Calculated properties

Task: estimate the ωB97X-D3(BJ) result for gaseous n-C3F7OCF=CF2⁺ (doublet, cation of: perfluoro(propyl vinyl ether)).
Answer: shortest carbon–fluorine bond length 1.275 Å, longest C–F bond length 1.353 Å, shortest C–C bond distance 1.422 Å, max. bond length d(C-C) 1.566 Å, shortest carbon–oxygen bond length 1.281 Å and longest C–O bond length 1.493 Å

Q: What does TASK on r2SCAN geometries give for SiGe:Bi (F-43m, N_Bi = 8.7×10²⁰ cm⁻³, 3.7% of Ge sites) (ordered alloy supercell, periodic charge-neutral doping, pristine r2SCAN lattice constants, SOC not included) (remark: not checked against measurements)?
A: The EF − EC (rigid-band approximation, undoped host at the same electron concentration) is 0.265 eV and the N(EF) of the undoped host with rigid bands filled to the same electron concentration is 5e+21 per eV per cm³.

Q: What does HSE06 hybrid DFT give for Mg_i in Ga1 N1 (Δμi = 0 for all elements, relative to the elemental phases) (remark: a lower state may be missing; not checked against measurements)?
A: The formation energy ΔEf with the Fermi level at the center of the bandgap is 2.41 eV, the most stable charge state with the Fermi level at midgap is 2 e and the energy of formation for net charge +2 with the electron chemical potential at the VBM is -0.80 eV.

Q: What does RPBE on rescaled r2SCAN geometries give for a free-standing 0.73 nm thick (110) film of Ag (space group Fm-3m) (5 atomic layers)?
A: The N(EF) is 0.287 states/(eV atom).